{"compound": "ErCoSi", "space_group": "Pnma", "method": "r2SCAN", "remark": "4f moments left out", "net moment [μB/atom]": 0.00}
{"compound": "Li₂MgSc₄Si₈O₂₄", "space_group": "C2/m", "method": "PBEsol", "energy of formation [eV/atom]": -3.01}
{"compound": "Cs2BiSb", "space_group": "P21/c", "method": "HSE06", "calculated least direct gap [eV]": 0.98, "calculated band gap with spin-orbit coupling [eV]": 0.81}
{"compound": "Sc₆RhN₄", "space_group": "I4/mmm", "system": "(112) slab", "method": "r2SCAN", "surface energy [J/m2]": 1.43}